Calculated properties

Within DFT (PBEsol), hexagonal magnesium nitride chloride (Mg2NCl) [P6_3/mmc] (remark: without LO-TO splitting) is found to have a maximum zone-center phonon frequency (no LO-TO splitting) of 578 1/cm.

Within vdW-DF2, cubic K2HgSe (potassium mercury selenide) [Fm-3m] is found to have a C44 of 9.61 GPa, a Poisson's ratio (Voigt–Reuss–Hill average) of 0.280, a polycrystalline longitudinal elastic wave velocity vl of 2.837 km s⁻¹, a polycrystalline transverse sound velocity of 1.569 km s⁻¹ and a θD from the mean sound velocity of 161.2 K.